PbZrO₃ (space group R3̄c, no. 167), with the lattice vectors of BaZrO₃
functional: GGA-PBEsol
remark: doubtful: two programs disagree under PBEsol
computed band gap: 2.67 eV

InAl₂P₃ (space group P3m1, no. 156), pressure: 2 GPa
functional: HSE06 hybrid DFT
computed band gap: 1.90 eV

BeAg₂SiTe₄ (space group I4̄2m, no. 121)
functional: WC
remark: doubtful: the gap is so narrow that the bands may be crossed or inverted
computed band gap: 0.07 eV

B2NP (space group Pmc21), +3.6% biaxial strain in the (001) plane, other dimensions held
functional: r²SCAN0
computed band gap: 2.64 eV

Cs₂ZnGeTe₄ (space group I4̄2m, no. 121)
functional: HSE06 hybrid DFT
computed band gap: 1.53 eV

ScCd₃AlO₆ (space group R3m, no. 160), pressure: 16 GPa
functional: HSE06 hybrid DFT
computed band gap: 2.07 eV

A15 Nb3Si (space group Pm-3n), +1% uniaxial strain along [110], other dimensions held
functional: MS-PBEl
computed band gap: 0.00 eV
observed: unstrained Nb3Si (A15, Pm-3n): band gap = 0 eV (a metal, no gap)

PtNi₂Co₃ (space group P4/mmm, no. 123)
functional: DFT-LDA
computed band gap: 0.00 eV

Hf₆CNO (space group P312, no. 149), -4.5% axial strain in the [11̄00] direction
functional: DFT-LDA
computed band gap: 0.00 eV

In₄P₃Sb (space group R3m, no. 160), with the lattice vectors of In₄As₃Sb
functional: HSE06 hybrid DFT
computed band gap: 0.00 eV

NaLiAu₂F₈ (space group C2/m, no. 12), ε_biax = +3.6% in the (001) plane
functional: HSE06 hybrid DFT
computed band gap: 4.58 eV

KPdO₆Br (space group P312, no. 149)
functional: mBEEF
computed band gap: 1.96 eV